Computed values

At the r²SCAN level, Sr2Ag6In (#164) shows a smallest silver–silver separation d_min of 2.82 angstrom, a minimum Ag–In interatomic distance of 2.87 angstrom and a minimum Sr–Ag interatomic distance of 3.30 angstrom.
According to r²SCAN, Sr2PtScO6 (#225) has a minimum Pt–O interatomic distance of 1.96 angstrom, a minimum Sc–O interatomic distance of 2.04 angstrom and a minimum Sr–O interatomic distance of 2.83 angstrom.
At the r²SCAN level, CaMoB4 (#191) shows a smallest boron–boron separation d_min of 1.77 angstrom, a minimum Mo–B interatomic distance of 2.41 angstrom and a minimum Ca–B interatomic distance of 2.71 angstrom.
At the r²SCAN+rVV10 level, Tl3Y2PaS6 (#12) shows a minimum Pa–S interatomic distance of 2.73 angstrom, a minimum Y–S interatomic distance of 2.74 angstrom and a minimum Tl–S interatomic distance of 3.29 angstrom.
At the r²SCAN level, cubic SrSi2 shows a smallest silicon–silicon separation d_min of 2.39 angstrom and a minimum Sr–Si interatomic distance of 3.26 angstrom.
According to r²SCAN+rVV10, La4OsPtBr2 (#10) has a minimum La–Os interatomic distance of 2.80 angstrom, a minimum La–Pt interatomic distance of 2.91 angstrom and a minimum La–Br interatomic distance of 3.31 angstrom.
At the r²SCAN+rVV10 level, BaSnSiSe4 (#11) shows a minimum Si–Se interatomic distance of 2.26 angstrom, a minimum Sn–Se interatomic distance of 2.82 angstrom and a minimum Ba–Se interatomic distance of 3.26 angstrom.
At the r²SCAN level, FeRhPtZn (#216) shows a minimum Fe–Pt interatomic distance of 2.61 angstrom, a minimum Fe–Rh interatomic distance of 2.61 angstrom and a minimum Rh–Zn interatomic distance of 2.61 angstrom.
At the r²SCAN level, TbPdGe (Imm2) shows a minimum Pd–Ge interatomic distance of 2.54 angstrom, a minimum Tb–Pd interatomic distance of 2.95 angstrom and a minimum Tb–Ge interatomic distance of 2.98 angstrom.
At the r²SCAN level, Ti4Ta2Nb (#2) shows a minimum Ti–Nb interatomic distance of 2.78 angstrom and a minimum Ta–Nb interatomic distance of 2.80 angstrom.
According to r²SCAN, ZrIr2Pt (P4/mmm) has a minimum Ir–Pt interatomic distance of 2.80 angstrom and a minimum Zr–Ir interatomic distance of 2.80 angstrom.
According to r²SCAN, La6Mg2CoIr (I4/m) has a minimum La–Co interatomic distance of 2.61 angstrom, a minimum La–Ir interatomic distance of 2.83 angstrom and a minimum La–Mg interatomic distance of 3.67 angstrom.
At the r²SCAN+rVV10 level, Fr2TiS3 (Cmcm) shows a minimum Ti–S interatomic distance of 2.23 angstrom and a minimum Fr–S interatomic distance of 3.54 angstrom.
According to r²SCAN, Ca2PdPt4Sn3 (P-4m2) has a minimum Pt–Sn interatomic distance of 2.58 angstrom, a minimum Pd–Pt interatomic distance of 2.78 angstrom and a minimum Ca–Pt interatomic distance of 3.04 angstrom.
According to r²SCAN, RhSi3P3 (P21) has a minimum Si–P interatomic distance of 2.24 angstrom and a minimum Rh–Si interatomic distance of 2.29 angstrom.
According to r²SCAN+rVV10, Li4Y3PuTe8 (R-3m) has a minimum Li–Te interatomic distance of 3.01 angstrom, a minimum Y–Te interatomic distance of 3.08 angstrom and a minimum Pu–Te interatomic distance of 3.12 angstrom.